Computed values

* interstitial O near the interface of SiO2 on Si3N4, 1.9 Å into the amorphous SiO2 from interface 1, bonded to 2 Si at charge +2, bonded to 2 Si at charge -2: HISS (remark: one site in one model; includes a wider rearrangement of the stack; the defect moves or rebonds away from this site; the same calculation in HSE06 missed its lab check) 0/-2 trap level above the valence band edge of amorphous Si3N4 2.94 eV